{"formula": "bare W(110)", "case": "reaction [C2H5O]* + Hf(NMe2)4 → NMe2* + [C2H5O]Hf(NMe2)3 (Hf(NMe2)4 = tetrakis(dimethylamido)hafnium) at a full inhibitor layer of ethanol (bound by EtOH → C2H5O* + ½ H2; 6.7 per nm²), 1.48 nm² cell, gas at 10 Pa", "xc": "transition-state theory on optB88-vdW//r²SCAN+rVV10", "remark": "not checked against measurements; an inhibitor lifts off the surface, over an unknown barrier; an unconfirmed saddle; with estimated vibrations", "common logarithm of the forward reaction rate coefficient (per second, from the adsorbed state) at 250 °C": -15.0}
{"formula": "hydroxylated α-Al₂O₃(0001) surface (15.3 bridging OH nm⁻²)", "case": "reaction O-H* + Ti(OiPr)4 → O-Ti(OiPr)3* + iPrOH (first ligand exchange), periodic surface cell, 1.37 nm²", "xc": "rev-vdW-DF2//r²SCAN+rVV10", "remark": "not checked against measurements", "ΔE_ads before reaction (negative if bound) [eV]": -1.41, "reaction energy after desorption of the gaseous product, relative to the separated reactants [eV]": -0.69, "reaction energy from separated reactants to separated products, best site found [eV]": -1.07, "product-complex energy relative to the separated reactants (products adsorbed, not yet desorbed) [eV]": -1.54, "desorption energy of the gas-phase product [eV]": 0.85}
{"formula": "outward N diffusion at Ru(10-10)", "case": "1.4 N/nm², subsurface (≤ 2.15 Å deep) → surface, most stable site of each", "xc": "BEEF-vdW on rescaled rev-vdW-DF2 geometries", "overall activation energy (no ZPE) [eV]": 0.00}
{"formula": "bare TiN (100) substrate", "case": "C atom (bonded to 2 H, N and C; one of 3 alike) of intact adsorbed NEt3, coverage = 0.86/nm2", "xc": "r²SCAN ΔSCF on r²SCAN+rVV10 geometries", "remark": "not checked against measurements; the hole is probably overscreened in this small cell", "core-level C 1s binding-energy shift (relative to C bonded to 2 H, N and C in gaseous NEt3, after adding the adsorbate-free surface's work function) [eV]": -1.12, "final-state (screening) part of the C 1s shift (relative to C bonded to 2 H, N and C in gaseous NEt3, after adding the adsorbate-free surface's work function) [eV]": -1.88}
{"formula": "PF₂/Rh(111)", "xc": "r²SCAN+rVV10//rev-vdW-DF2", "remark": "the same calculation in rev-vdW-DF2 missed its lab check; the slab's lower magnetic state isn't used", "formation energy relative to HF(g), PH₃(g) and H₂(g) [eV]": -3.27}
{"formula": "Al", "sg": "Fm-3m", "case": "under a constant hydrostatic pressure of 4 GPa, in tension along [100], other stresses relaxed, stress and strain counted from the hydrostatic state", "xc": "r2SCAN", "remark": "past the first instability in r2SCAN", "H(ε = 35%) − H(ε = 0) in tension [meV atom⁻¹]": 410.5, "H(ε = 37.5%) − H(ε = 0) in tension [meV atom⁻¹]": 452.0, "H(ε = 40%) − H(ε = 0) in tension [meV atom⁻¹]": 492.9}
{"formula": "F on O's site in amorphous In-Ga-Zn oxide (In:Ga:Zn = 4:1:1)", "xc": "HISS", "remark": "a learned potential made the glass; not checked against measurements; some sites trap no further electrons; some of its traps are shallow in r2SCAN, and may ionise in a larger cell", "standard deviation of the (+1/-1) charge transition level over sites [eV]": 0.40}
{"formula": "a free-standing (001) film of 6 cation layers cut from polar orthorhombic (Pca21) ZrO2", "case": "polar axis c, with 1 × (3 O replaced by 2 N) on each face per 27 Å² cell, faces named by its polarization as cut", "xc": "r²SCAN+rVV10", "remark": "not checked against measurements; the film left that phase as it relaxed, and what it became depends on the search", "average bond length d_avg of N coordinated to 4 metal atoms at the surface with negative polarization charge [Å]": 2.19, "mean Bader charge on N atoms coordinated to 4 cations on the negatively poled surface [e]": -1.75, "average bond length d_avg of O coordinated to 2 metal atoms at the surface with negative polarization charge [Å]": 2.04, "mean Bader charge on O atoms coordinated to 2 cations on the negatively poled surface [e]": -1.29, "average bond length d_avg of O coordinated to 3 metal atoms at the surface with negative polarization charge [Å]": 2.10, "mean Bader charge on O atoms coordinated to 3 cations on the negatively poled surface [e]": -1.33}
{"formula": "gas-phase reaction Ir(C5Me5)(CO)2 + NH3 → Ir(NH2)(CO)2 + C5Me5H", "xc": "PBE0-D3(BJ)", "remark": "not checked against measurements; the saddle lies below the separated products; the barrier from the reactants' complex may be much higher", "H_TS − ΣH(separated reactants) at 298 K, one step [kJ/mol]": 130.8, "activation entropy at 298 K and 1 bar for a single step, relative to separated reactants [J/(mol K)]": -160}
{"formula": "Y,Ta-codoped polar orthorhombic Hf₀.₅Zr₀.₅O₂ (Pca2₁) with 6.25% Y and 6.25% Ta on the cation sites", "case": "zero external stress, one special quasi-random Hf₁₄Zr₁₄Y₂Ta₂O₆₄ cell, domain-wall-free switching with interchange of the spacer and polar layers", "xc": "r²SCAN+rVV10", "remark": "not checked against measurements; another path to the same state is lower", "ferroelectric switching barrier [meV per formula unit]": 86.2}
{"formula": "orthorhombic platinum silicide", "sg": "Pnma, no. 62", "case": "shear displacement by [010] across the (001) plane, slip between adjacent atomic layers 0.98 Å apart, cell setting with b < a < c", "xc": "r2SCAN", "magnitude of the slip vector [Å]": 3.610}
{"formula": "amorphous In-Ga-Zn-O (In:Ga:Zn = 3:1:2)", "case": "Zn atom (bonded to 4 O at 1.90 to 2.04 Å), sample 7, generated by quenching, no defect introduced", "xc": "LAK on r²SCAN geometries", "remark": "such values missed their lab check; a learned potential made the glass", "⁶⁷Zn quadrupolar coupling constant C_Q [MHz]": 15.1}
{"formula": "Ti on Hf's site in a stack of monoclinic HfO2(001) between Ti3AlC(001) electrodes", "case": "3.0 Å from the electrode's outer plane at interface 1, at a site bonded to 6 O, 7.5×10¹³ per cm²", "xc": "LAK", "remark": "one site in one model; not checked against measurements", "formation energy at the electrode's Fermi level (against hcp Ti and hcp Hf) [eV]": 0.73}
{"formula": "bare Ge(100), with buckled dimers (p(2×2))", "case": "Cl atom (bonded to Ge of the surface) of reacted SiH2Cl2 (split into ClH2Si (on Ge) and Cl (on Ge)), coverage 0.78 per nm²", "xc": "r²SCAN ΔSCF on r²SCAN+rVV10 geometries", "remark": "its lab check passed, but had no case like this; other products may be lower", "E_B(Cl 2p3/2) (adsorbate-free surface E_vac = 0, calibrated to one experimental line) [eV]": 203.12}
{"formula": "ring-closed CH₂CH₂CH₂CHCH adsorbed on the aluminum-terminated (100) face of RuAl", "xc": "optB88-vdW//rev-vdW-DF2", "remark": "the same calculation in rev-vdW-DF2 missed its lab check on binding energies", "harmonic Gibbs free energy of adsorption at 10 Pa and 200 °C [eV]": 0.18, "harmonic Gibbs free energy of adsorption at 10 Pa and 300 °C [eV]": 0.46, "harmonic Gibbs free energy of adsorption at 10 Pa and 400 °C [eV]": 0.74}
{"formula": "gas-phase BH₃⁺ production via e⁻ + BH₃(OH₂) → BH₃⁺ + H₂O + 2e⁻", "xc": "B2GP-PLYP-D3(BJ)//ωB97X-D3(BJ)", "remark": "not checked against measurements", "thermodynamic threshold (T = 0 K) [eV]": 12.26}
{"formula": "diamond-structure Ge (Fd-3m) in which Bi replaces 1.85% of the atoms (N_Bi = 8.1×10²⁰ cm⁻³)", "case": "periodically doped with neutral impurities, r2SCAN cell parameters from before doping, excluding SOC, CB edge read at the L point", "xc": "r2SCAN", "remark": "not checked against measurements", "ratio of free-electron concentration to dopant concentration": 1}
{"formula": "interstitial Au in amorphous TiN", "case": "geometry-optimized from the largest cavities, site average", "xc": "RPBE on r²SCAN geometries", "remark": "not checked against measurements; a learned potential made the glass; the glass settled further at some sites", "insertion energy relative to bulk Au [eV]": 1.48}
{"formula": "the gas-phase reaction GaEt → GaH + C2H4", "xc": "CCSD(T)//PBE0-D3(BJ)", "remark": "not checked against measurements", "298 K reaction enthalpy [kJ/mol]": 112.9}
{"formula": "non-crystalline InGaZnO₄", "case": "In atom (with a share of the trapped electrons; neighbours O at 2.11, 2.11, 2.13 and 2.28 Å; nearest metal In at 3.11 Å; 2.1 Å from the defect) at an O vacancy (charge 0; the missing O was bonded to 2 In, 1 Ga and 1 Zn; nearest metals In at 1.9 Å, Zn at 2.0 Å, Ga at 2.0 Å, In at 2.1 Å and Zn at 3.3 Å)", "xc": "LAK ΔSCF on r²SCAN geometries", "remark": "not checked against measurements; a learned potential made the glass", "In 3d core-level binding energy shift relative to the In average in the defect-free film [eV]": -0.23}
{"formula": "wurtzite AlN", "sg": "P63mc", "case": "Cl on N's site, neutral, Cl relaxed off the site, 1e20 defects/cm³", "xc": "PBEsol (partly with r²SCAN force constants) + T-matrix and Boltzmann transport", "remark": "the same calculation in r2SCAN missed its lab check; the change in the bonds probably reaches beyond the atoms calculated", "avg. phonon-defect scattering rate (ΔM only, f = 2 THz) [ns⁻¹]": 0.088, "avg. phonon-defect scattering rate (ΔM only, f = 3 THz) [ns⁻¹]": 0.49, "avg. phonon-defect scattering rate (ΔM only, f = 4 THz) [ns⁻¹]": 1.8, "avg. phonon-defect scattering rate (ΔM only, f = 6 THz) [ns⁻¹]": 18, "avg. phonon-defect scattering rate (ΔM only, f = 8 THz) [ns⁻¹]": 24, "avg. phonon-defect scattering rate (ΔM only, f = 12 THz) [ns⁻¹]": 21}
{"formula": "Ga–O hydrolysis (cluster: Ga(OH)F(H₂O)-OGa(OH)₂(H₂O), model for: Ga₂O₃, reagent and solvent: water)", "case": "hydrolysis in pure water, 3 additional explicit water molecules", "xc": "r²SCAN-D4/SMD//B3LYP-D4", "remark": "this method missed its lab check; the metal has fewer neighbors than in many solids, so may react far more easily than its film; the metal may hold too few waters; ωB97M-V's barriers on metals are below measured ones; forms with a further bridge, which can be much lower, were left out", "ΔG‡ at 25 °C (maximum rise in G from the reactants or any prior minimum) [kJ/mol]": 26.9, "decadic logarithm of the Eyring–Polanyi rate per bond in s⁻¹ at 25 °C in neat water": 8.1}
{"formula": "a-SiO₂ with 4.1 OH/nm²", "case": "etch step (*O)SiF3 + H2O(g) → *OH + SiF3(OH)(g) (H2O breaking the last Si-O back bond; once the site has reacted with 1 HF), Si site with initial d(Si–F) = 1.56, 1.57, 1.57 Å and d(Si–O) = 1.59 Å, 1.45 nm² supercell", "xc": "transition-state theory on RPBE//r²SCAN+rVV10", "remark": "r2SCAN+rVV10 missed its lab check on barriers; a higher saddle may lie on the way; one patch of a glass that a learned potential made; one site of one small amorphous model; the surface is metastable, as it has a lower form", "log10 of the rate per vacant site in s⁻¹ for barrier crossing from the gas phase, 1 Torr and 250 °C": -6.6, "log10 of the rate per vacant site in s⁻¹ for barrier crossing from the gas phase, 1 Torr and 600 °C": -3.1, "log10 of the kinetic constant in s⁻¹ for the adsorbed molecule passing over the barrier at 25 °C": -8.1, "log10 of the kinetic constant in s⁻¹ for the adsorbed molecule passing over the barrier at 250 °C": 0.6, "log10 of the kinetic constant in s⁻¹ for the adsorbed molecule passing over the barrier at 600 °C": 5.2}
{"formula": "orthorhombic BaIn", "sg": "Cmcm, no. 63", "case": "r2SCAN cell and atomic positions, with b > a > c", "xc": "r2SCAN", "v_F (Fermi-surface average) [×10⁵ m/s]": 5.01}